Computed values

InMg₈ in I4/mmm, #139 by r²SCAN => shear modulus 24 GPa, Young's modulus 60 GPa
Ni₁₆Sc₆Si₇ G-phase by r²SCAN => shear modulus 92 GPa, Young's modulus 235 GPa
AlGe₂As in I4̄2d, #122 by r2SCAN+rVV10 => shear modulus 43 GPa, Young's modulus 106 GPa
CuGaSeS in Cc by r2SCAN+rVV10 => shear modulus 35 GPa, Young's modulus 93 GPa